Simulation summary

## Sr2Y2Au2Se3S3 (Pm)
PET-OMAD-S (machine-learned potential) results
VRH shear modulus G: 26.19 GPa
E_Hill: 66.97 GPa
highest phonon frequency at q = 0 for the cell used in the calculation: 261.9 cm⁻¹
Hill-averaged Poisson ratio: 0.278
polycrystalline longitudinal sound velocity: 3.720 km/s
transverse wave speed c_T in a polycrystalline solid: 2.062 km/s

## Mo2AsP2 (Cm)
PET-MAD-S 1.6 (machine-learned potential) results
VRH shear modulus G: 114.7 GPa
E_Hill: 277.4 GPa
highest phonon frequency at q = 0 for the cell used in the calculation: 491.6 cm⁻¹
Mo₂P₃–Mo₂As₃ mixing energy (P-6m2 endmembers as reference): 31.72 meV/atom
Hill-averaged Poisson ratio: 0.209
polycrystalline longitudinal sound velocity: 6.798 km/s

## ScAuZnIn (F-43m)
PET-OMat-S (machine-learned potential) results
VRH shear modulus G: 24.98 GPa
E_Hill: 68.13 GPa
C11: 95.71 GPa
C12: 76.85 GPa
C44: 46.82 GPa
Hill-averaged Poisson ratio: 0.363

## Ba2HfSe4 (I4/mmm)
PET-OMAD-S (machine-learned potential) results
VRH shear modulus G: 24.43 GPa
E_Hill: 63.23 GPa
C11: 108.9 GPa
C12: 20.01 GPa
C13: 26.52 GPa
C33: 96.96 GPa